Calculated properties

Formula	Symmetry	Functional	Result
V2CoBaNa2O8	P-3	r2SCAN+U shifted to the HSE06 gap	static refractive index n(0) 1.98; optical dielectric constant 3.94; optical constant n at 589 nm 2.04; birefringence Δn at long wavelengths 0.034; birefringence Δn at 589 nm 0.033; Abbe number (ν_d) 23
CaPbMnCl6	P-31c	r2SCAN+U+rVV10	electron eff. mass (ab plane) 1.2 m_0; electron effective mass along [001] 0.90 m_0
KAgPaSe3	Cmcm	r2SCAN+rVV10	effective mass of electrons 6.00 m_0
Sr2GeO4	Ama2	r²SCAN	modulus of rigidity 35.0 GPa; Young's modulus 91.4 GPa; transverse contraction ratio 0.30; ρ 4.77 g/cc; incompressibility K 75.1 GPa; Ranganathan–Ostoja-Starzewski anisotropy index 0.86